Relaxed structures from a DFT study of these cases:
- Ga in place of one Ni atom 1.4 Å below the Al-terminated NiAl(100) surface
- Ga in place of one Ni atom 4.3 Å below the Al-terminated NiAl(100) surface

They can include metastable forms, forms that only their symmetry keeps from distorting, and reference structures, such as a clean host or a free molecule. Many lattices were held, and may come from another functional. Learned potentials proposed many of the starting structures, and made any amorphous part.

A slab (40 Al, 1 Ga and 31 Ni atoms), relaxed in rev-vdW-DF2 with the first 24 atoms held:
72
Lattice="8.1419 0 0 0 8.1419 0 0 0 25" pbc="T T F"
Al 2.035 0 5.5
Al 6.106 0 5.5
Al 0 2.035 5.5
Al 4.071 2.035 5.5
Al 2.035 4.071 5.5
Al 6.106 4.071 5.5
Al 0 6.106 5.5
Al 4.071 6.106 5.5
Ni 0 0 6.939
Ni 4.071 0 6.939
Ni 2.035 2.035 6.939
Ni 6.106 2.035 6.939
Ni 0 4.071 6.939
Ni 4.071 4.071 6.939
Ni 2.035 6.106 6.939
Ni 6.106 6.106 6.939
Al 2.035 0 8.379
Al 6.106 0 8.379
Al 0 2.035 8.379
Al 4.071 2.035 8.379
Al 2.035 4.071 8.379
Al 6.106 4.071 8.379
Al 0 6.106 8.379
Al 4.071 6.106 8.379
Ni 0 0 9.833
Ni 4.071 0 9.834
Ni 2.041 2.03 9.842
Ni 6.115 2.044 9.831
Ni 0 4.071 9.828
Ni 4.071 4.071 9.833
Ni 2.027 6.098 9.831
Ni 6.101 6.112 9.842
Al 6.102 0.015 11.256
Al 0.015 2.046 11.253
Al 4.086 2.031 11.256
Al 2.024 4.056 11.252
Al 6.117 4.086 11.253
Al 4.056 6.111 11.256
Al 8.128 6.096 11.253
Al 2.04 8.127 11.255
Ni 0.001 0.001 12.64
Ni 4.07 4.071 12.639
Ni 4.071 0 12.687
Ni 2.064 2.007 12.693
Ni 6.142 2.071 12.676
Ni 0 4.072 12.741
Ni 2 6.071 12.677
Ni 6.078 6.135 12.693
Al 6.112 0.072 14.133
Al 0.04 1.961 14.109
Al 4.143 2.041 14.133
Al 2.11 4.031 14.109
Al 6.03 4.111 14.108
Al 3.999 6.101 14.133
Al 8.103 6.182 14.108
Al 2.031 8.07 14.133
Ni 2.136 1.935 15.528
Ni 6.009 6.206 15.528
Ni 0.001 0.001 15.646
Ni 4.072 0.001 15.568
Ni 4.07 4.071 15.648
Ga 8.139 4.074 15.709
Ni 6.295 2.226 15.753
Ni 1.846 5.917 15.755
Al 6.076 0.087 16.964
Al 4.156 2.005 16.964
Al 3.986 6.139 16.963
Al 2.068 8.056 16.964
Al 0.177 1.928 17.185
Al 2.142 3.892 17.186
Al 5.996 4.25 17.189
Al 7.964 6.219 17.189

A slab (40 Al, 1 Ga and 31 Ni atoms), relaxed in rev-vdW-DF2 with the first 24 atoms held:
72
Lattice="8.1419 0 0 0 8.1419 0 0 0 25" pbc="T T F"
Al 2.035 0 5.5
Al 6.106 0 5.5
Al 0 2.035 5.5
Al 4.071 2.035 5.5
Al 2.035 4.071 5.5
Al 6.106 4.071 5.5
Al 0 6.106 5.5
Al 4.071 6.106 5.5
Ni 0 0 6.939
Ni 4.071 0 6.939
Ni 2.035 2.035 6.939
Ni 6.106 2.035 6.939
Ni 0 4.071 6.939
Ni 4.071 4.071 6.939
Ni 2.035 6.106 6.939
Ni 6.106 6.106 6.939
Al 2.035 0 8.379
Al 6.106 0 8.379
Al 0 2.035 8.379
Al 4.071 2.035 8.379
Al 2.035 4.071 8.379
Al 6.106 4.071 8.379
Al 0 6.106 8.379
Al 4.071 6.106 8.379
Ni 0 0 9.833
Ni 4.071 0 9.835
Ni 2.027 2.043 9.833
Ni 6.102 2.031 9.842
Ni 0 4.071 9.827
Ni 4.071 4.071 9.833
Ni 2.039 6.11 9.842
Ni 6.114 6.098 9.833
Al 2.041 0.015 11.256
Al 4.056 2.03 11.255
Al 8.129 2.049 11.255
Al 2.022 4.084 11.255
Al 6.12 4.058 11.255
Al 0.013 6.093 11.255
Al 4.085 6.112 11.255
Al 6.101 8.127 11.255
Ni 0 0 12.632
Ni 4.071 4.071 12.632
Ni 4.071 0 12.687
Ni 6.077 2.006 12.69
Ni 2.003 2.069 12.685
Ni 2.065 6.136 12.691
Ni 6.14 6.074 12.685
Ni 0.001 4.071 12.762
Al 2.031 0.063 14.139
Al 8.098 1.944 14.104
Al 4.008 2.04 14.139
Al 6.015 4.027 14.104
Al 2.128 4.116 14.106
Al 4.134 6.103 14.139
Al 0.044 6.199 14.106
Al 6.11 8.079 14.139
Ni 4.071 0.001 15.571
Ni 6.015 1.944 15.55
Ga 0 4.071 15.649
Ni 2.127 6.199 15.555
Ni 8.141 0 15.674
Ni 1.866 2.207 15.716
Ni 4.071 4.07 15.674
Ni 6.277 5.937 15.716
Al 2.067 0.084 16.972
Al 3.99 2.003 16.974
Al 4.154 6.138 16.972
Al 6.074 8.061 16.974
Al 7.989 1.952 17.176
Al 6.023 3.918 17.176
Al 2.119 4.224 17.178
Al 0.152 6.191 17.177

A slab (40 Al, 1 Ga and 31 Ni atoms), relaxed in rev-vdW-DF2 with the first 24 atoms held:
72
Lattice="8.1419 0 0 0 8.1419 0 0 0 25" pbc="T T F"
Al 2.035 0 5.5
Al 6.106 0 5.5
Al 0 2.035 5.5
Al 4.071 2.035 5.5
Al 2.035 4.071 5.5
Al 6.106 4.071 5.5
Al 0 6.106 5.5
Al 4.071 6.106 5.5
Ni 0 0 6.939
Ni 4.071 0 6.939
Ni 2.035 2.035 6.939
Ni 6.106 2.035 6.939
Ni 0 4.071 6.939
Ni 4.071 4.071 6.939
Ni 2.035 6.106 6.939
Ni 6.106 6.106 6.939
Al 2.035 0 8.379
Al 6.106 0 8.379
Al 0 2.035 8.379
Al 4.071 2.035 8.379
Al 2.035 4.071 8.379
Al 6.106 4.071 8.379
Al 0 6.106 8.379
Al 4.071 6.106 8.379
Ni 0 0 9.826
Ni 2.033 2.038 9.838
Ni 6.109 2.038 9.838
Ni 0 4.071 9.827
Ni 4.071 4.071 9.826
Ni 2.033 6.104 9.837
Ni 6.109 6.104 9.837
Ni 4.071 0 9.854
Al 2.027 0 11.264
Al 6.114 0 11.264
Al 0 2.037 11.264
Al 4.071 2.043 11.264
Al 2.034 4.071 11.264
Al 6.108 4.071 11.264
Al 0 6.105 11.264
Al 4.071 6.098 11.264
Ni 4.071 0 12.648
Ni 0 0 12.682
Ni 2.015 2.056 12.699
Ni 6.126 2.055 12.7
Ni 0 4.071 12.714
Ni 4.071 4.071 12.682
Ni 2.015 6.087 12.699
Ni 6.126 6.087 12.7
Al 2.007 0.001 14.111
Al 6.134 0 14.111
Al 4.071 2.063 14.111
Al 4.071 6.079 14.111
Al 0 2.051 14.182
Al 2.021 4.072 14.182
Al 6.121 4.071 14.183
Al 0 6.092 14.183
Ni 4.071 0 15.461
Ni 2.078 1.993 15.59
Ni 6.063 1.993 15.59
Ni 6.063 6.149 15.591
Ni 2.078 6.15 15.59
Ni 0 0.001 15.758
Ni 4.07 4.071 15.758
Al 2.093 0.001 16.995
Al 6.049 0 16.995
Al 4.071 1.979 16.995
Al 0 2.12 16.985
Al 1.951 4.072 16.985
Al 6.189 4.071 16.987
Al -0.001 6.025 16.987
Al 4.07 6.164 16.995
Ga 0 4.072 18.758

A slab (40 Al, 1 Ga and 31 Ni atoms), relaxed in rev-vdW-DF2 with the first 24 atoms held:
72
Lattice="8.1419 0 0 0 8.1419 0 0 0 25" pbc="T T F"
Al 2.035 0 5.5
Al 6.106 0 5.5
Al 0 2.035 5.5
Al 4.071 2.035 5.5
Al 2.035 4.071 5.5
Al 6.106 4.071 5.5
Al 0 6.106 5.5
Al 4.071 6.106 5.5
Ni 0 0 6.939
Ni 4.071 0 6.939
Ni 2.035 2.035 6.939
Ni 6.106 2.035 6.939
Ni 0 4.071 6.939
Ni 4.071 4.071 6.939
Ni 2.035 6.106 6.939
Ni 6.106 6.106 6.939
Al 2.035 0 8.379
Al 6.106 0 8.379
Al 0 2.035 8.379
Al 4.071 2.035 8.379
Al 2.035 4.071 8.379
Al 6.106 4.071 8.379
Al 0 6.106 8.379
Al 4.071 6.106 8.379
Ni 0 0 9.847
Ni 4.071 0 9.81
Ni 2.033 2.033 9.846
Ni 6.109 2.033 9.846
Ni 0 4.071 9.81
Ni 2.033 6.109 9.846
Ni 6.109 6.109 9.846
Ni 4.071 4.071 9.851
Al 2.093 0 11.227
Al 6.05 0 11.227
Al 0 2.093 11.227
Al 0 6.049 11.227
Al 4.071 2.045 11.279
Al 2.045 4.071 11.279
Al 6.096 4.071 11.279
Al 4.071 6.097 11.279
Ni 4.072 0 12.676
Ni 2.02 2.02 12.722
Ni 6.122 2.021 12.722
Ni -0.001 4.071 12.676
Ni 4.071 4.071 12.708
Ni 2.02 6.122 12.722
Ni 6.122 6.122 12.722
Ga 0.001 0 12.808
Al 2.186 0.001 14.247
Al 5.959 0 14.247
Al 4.072 2.037 14.174
Al -0.001 2.184 14.247
Al 2.036 4.071 14.173
Al 6.104 4.071 14.174
Al -0.001 5.958 14.247
Al 4.072 6.106 14.173
Ni 0.002 0 15.436
Ni 4.069 4.073 15.596
Ni 2.034 2.034 15.673
Ni 6.109 2.034 15.676
Ni 2.033 6.109 15.673
Ni 6.109 6.109 15.676
Ni 4.073 0.003 15.884
Ni 8.138 4.071 15.884
Al 1.958 0.001 17.066
Al 6.188 0.001 17.066
Al 0.002 1.956 17.067
Al 4.07 2.084 17.054
Al 2.079 4.072 17.052
Al 6.057 4.072 17.054
Al 4.07 6.063 17.052
Al 0.001 6.186 17.066
